In experiments on Ba2RuO4 (K2NiF4 type, I4/mmm), a = 3.99, c = 13.43 Å (powder, synthesised at 65 kbar and 1200 C, x-ray diffraction). According to DFT-PBEsol, K2NiF4-type Ba2RuO4 (space group I4/mmm) (+1% uniaxial strain along [100]) has a lattice parameter c of 13.36 Å, a D_calc of 7.012 g/cm³, an average nearest-neighbor distance ⟨d_NN⟩ of 2.196 Å, a smallest first-neighbour distance of barium of 2.673 Å, a maximum first-shell bond length around barium of 2.794 Å and a ⟨ε_⊥⟩ of -0.384 %.